When Sr3TaO6 in C2/m is calculated with DFT-r2SCAN, the states at the Fermi level per eV per atom of its element (Sr 4d) is 0.043, the states at the Fermi level per eV per atom of its element (Ta 5d) is 0.007 and the states at the Fermi level per eV per atom of its element (O 2p) is 0.64.
We ran DFT-r2SCAN on Ti3Ni4Ga in P4/mmm and found that its states at the Fermi level per eV per atom of its element (Ti 3d) is 1.33, its states at the Fermi level per eV per atom of its element (Ni 3d) is 0.67, its states at the Fermi level per eV per atom of its element (Ga 4s) is 0.033 and its states at the Fermi level per eV per atom of its element (Ga 4p) is 0.30.
We ran DFT-r2SCAN on Ti3GaC in P2/m and found that its states at the Fermi level per eV per atom of its element (Ti 3d) is 0.85, its states at the Fermi level per eV per atom of its element (Ga 4s) is 0.007, its states at the Fermi level per eV per atom of its element (Ga 4p) is 0.086 and its states at the Fermi level per eV per atom of its element (C 2p) is 0.039.
When Pt2ZnIn in P4/mmm is calculated with DFT-r2SCAN, the states at the Fermi level per eV per atom of its element (Pt 5d) is 0.31, the states at the Fermi level per eV per atom of its element (Zn 3d) is 0.008, the states at the Fermi level per eV per atom of its element (In 5s) is 0.046 and the states at the Fermi level per eV per atom of its element (In 5p) is 0.31.
When Y2Ru2Zn15 in R-3m is calculated with DFT-r2SCAN, the states at the Fermi level per eV per atom of its element (Y 4d) is 0.49, the states at the Fermi level per eV per atom of its element (Ru 4d) is 0.77 and the states at the Fermi level per eV per atom of its element (Zn 3d) is 0.007.
When Hf6C4P in Cmcm is calculated with DFT-r2SCAN, the states at the Fermi level per eV per atom of its element (Hf 5d) is 0.25, the states at the Fermi level per eV per atom of its element (C 2p) is 0.049 and the states at the Fermi level per eV per atom of its element (P 3p) is 0.036.
We ran DFT-r2SCAN on La2MgPd3As4 in P-4m2 and found that its states at the Fermi level per eV per atom of its element (La 5d) is 0.32, its states at the Fermi level per eV per atom of its element (La 4f) is 0.11, its states at the Fermi level per eV per atom of its element (Pd 4d) is 0.35, its states at the Fermi level per eV per atom of its element (As 4s) is 0.041 and its states at the Fermi level per eV per atom of its element (As 4p) is 0.38.
We ran r2SCAN+rVV10 on Cs2KThAt6 in P4/mmm and found that its states at the Fermi level per eV per atom of its element (Th 6d) is 3.67, its states at the Fermi level per eV per atom of its element (Th 5f) is 0.55 and its states at the Fermi level per eV per atom of its element (At 6p) is 0.099.
When Co5ZnGe3 in P63/mcm is calculated with DFT-r2SCAN, the states at the Fermi level per eV per atom of its element (Co 3d) is 0.63, the states at the Fermi level per eV per atom of its element (Zn 3d) is 0.004, the states at the Fermi level per eV per atom of its element (Ge 4s) is 0.021 and the states at the Fermi level per eV per atom of its element (Ge 4p) is 0.14.
We ran DFT-r2SCAN on Ba5Sr in Cmmm and found that its states at the Fermi level per eV per atom of its element (Ba 5d) is 0.68 and its states at the Fermi level per eV per atom of its element (Sr 4d) is 0.45.
When Sr3IrGa3 in C2/m is calculated with DFT-r2SCAN, the states at the Fermi level per eV per atom of its element (Sr 4d) is 0.55, the states at the Fermi level per eV per atom of its element (Ir 5d) is 0.64, the states at the Fermi level per eV per atom of its element (Ga 4s) is 0.031 and the states at the Fermi level per eV per atom of its element (Ga 4p) is 0.92.
We ran DFT-r2SCAN on MnPd7 in Cmmm and found that its states at the Fermi level per eV per atom of its element (Mn 3d) is 0.13 and its states at the Fermi level per eV per atom of its element (Pd 4d) is 0.88.
When Ba2Pt in P42/mnm is calculated with DFT-r2SCAN, the states at the Fermi level per eV per atom of its element (Ba 5d) is 0.33 and the states at the Fermi level per eV per atom of its element (Pt 5d) is 0.034.
When HfMnAs in P21/m is calculated with DFT-r2SCAN, the states at the Fermi level per eV per atom of its element (Hf 5d) is 0.56, the states at the Fermi level per eV per atom of its element (Mn 3d) is 0.62, the states at the Fermi level per eV per atom of its element (As 4s) is 0.010 and the states at the Fermi level per eV per atom of its element (As 4p) is 0.069.
We ran DFT-r2SCAN on Ca2NiIrSb2 in Ibam and found that its states at the Fermi level per eV per atom of its element (Ca 3d) is 0.28, its states at the Fermi level per eV per atom of its element (Ni 3d) is 0.57, its states at the Fermi level per eV per atom of its element (Ir 5d) is 0.51, its states at the Fermi level per eV per atom of its element (Sb 5s) is 0.012 and its states at the Fermi level per eV per atom of its element (Sb 5p) is 0.34.
We ran DFT-r2SCAN on NbCrSi in P-62m and found that its states at the Fermi level per eV per atom of its element (Nb 4d) is 0.61, its states at the Fermi level per eV per atom of its element (Cr 3d) is 0.66 and its states at the Fermi level per eV per atom of its element (Si 3p) is 0.10.
When YAu4Zn3 in R-3m is calculated with DFT-r2SCAN, the states at the Fermi level per eV per atom of its element (Y 4d) is 0.87, the states at the Fermi level per eV per atom of its element (Au 5d) is 0.078 and the states at the Fermi level per eV per atom of its element (Zn 3d) is 0.006.
We ran DFT-r2SCAN on Sc3SiSe in P2_1/m and found that its states at the Fermi level per eV per atom of its element (Sc 3d) is 1.10, its states at the Fermi level per eV per atom of its element (Si 3p) is 0.13 and its states at the Fermi level per eV per atom of its element (Se 4p) is 0.053.
We ran DFT-r2SCAN on Pd2PtAg5 in Pbam and found that its states at the Fermi level per eV per atom of its element (Pd 4d) is 0.36, its states at the Fermi level per eV per atom of its element (Pt 5d) is 0.62 and its states at the Fermi level per eV per atom of its element (Ag 4d) is 0.054.
We ran DFT-r2SCAN on Mg6Ga5Sn in Cmmm and found that its states at the Fermi level per eV per atom of its element (Ga 4s) is 0.088, its states at the Fermi level per eV per atom of its element (Ga 4p) is 0.42, its states at the Fermi level per eV per atom of its element (Sn 5s) is 0.073 and its states at the Fermi level per eV per atom of its element (Sn 5p) is 0.36.
We ran DFT-r2SCAN on BaAu4Si in Cmcm and found that its states at the Fermi level per eV per atom of its element (Ba 5d) is 0.39, its states at the Fermi level per eV per atom of its element (Au 5d) is 0.069 and its states at the Fermi level per eV per atom of its element (Si 3p) is 0.45.
We ran DFT-r2SCAN on La3FeSi3 in C2/m and found that its states at the Fermi level per eV per atom of its element (La 5d) is 0.53, its states at the Fermi level per eV per atom of its element (La 4f) is 0.058, its states at the Fermi level per eV per atom of its element (Fe 3d) is 0.95 and its states at the Fermi level per eV per atom of its element (Si 3p) is 0.14.
When Zr5CoZn4 in P4/mmm is calculated with DFT-r2SCAN, the states at the Fermi level per eV per atom of its element (Zr 4d) is 0.71, the states at the Fermi level per eV per atom of its element (Co 3d) is 0.24 and the states at the Fermi level per eV per atom of its element (Zn 3d) is 0.008.
We ran DFT-r2SCAN on Ca2Mg3Cu in P6_3/mmc and found that its states at the Fermi level per eV per atom of its element (Ca 3d) is 0.79 and its states at the Fermi level per eV per atom of its element (Cu 3d) is 0.055.